First-principles data

Compound  Space group  Theory  Remark  E_mix (ref. Ba₃SrTa₂O₉ and Ca₃SrTa₂O₉, both P63/m) [meV/atom]
hexagonal Ba₃Ca₃Sr₂Ta₄O₁₈  P-6  DFT-PBEsol  doubtful: the cell and its end members may not have kept one structure  28.60